Hg2GeSiP4 in I-4 by AMSET without the carriers' screening of phonons (r2SCAN's bands fitted to HSE06's, with spin-orbit coupling) -> relative contribution of polar optical phonons to hole scattering in the pure crystal at 300 K 98 %, p-type power factor anisotropy at 300 K (AMSET, best-axis peak over worst-axis value at the same doping) 1.0, maximum p-type power factor along the best axis at 300 K from AMSET 15.5 μW/(cm K²), hole conductivity σ_p from AMSET (10¹⁹ holes/cm³, 300 K) 171 S/cm, hole drift mobility μ computed using AMSET at a carrier density of 10¹⁹ cm⁻³ and 300 K 107 cm²/Vs
Cu2MgSiTe4 in I-42m by AMSET without the carriers' screening of phonons (r2SCAN's bands fitted to HSE06's, with spin-orbit coupling) -> relative contribution of polar optical phonons to hole scattering in the pure crystal at 300 K 91 %, p-type power factor anisotropy at 300 K (AMSET, best-axis peak over worst-axis value at the same doping) 1.0, maximum p-type power factor along the best axis at 300 K from AMSET 16.1 μW/(cm K²), hole conductivity σ_p from AMSET (10¹⁹ holes/cm³, 300 K) 161 S/cm, hole drift mobility μ computed using AMSET at a carrier density of 10¹⁹ cm⁻³ and 300 K 101 cm²/Vs